Simulation summary

crystal; case; theory; remark; Ir 4f7/2 core-level binding energy relative to E_F (calibrated against one experimental peak) [eV]; Ir 4f7/2 chemical shift referenced to the substrate's own Ir 4f7/2 line [eV]
adsorbate-free Ir(111); "surface Ir atom (bonded to 9 Ir, and to Ti of the adsorbate; 0.1 Å above the adsorbate-free surface's top heavy atom) beside intact adsorbed TiBr4, adsorbate coverage of 0.98 per nm²"; RPBE ΔSCF on r2SCAN+rVV10 geometries; its lab check passed, but had no case like this; 60.49; -0.32